Simulation summary

With AM05, we obtain for HfV2WO10 (P4) (remark: doubtful: it includes the strain energy of another functional's geometry) a formation energy of -2.45 eV/atom.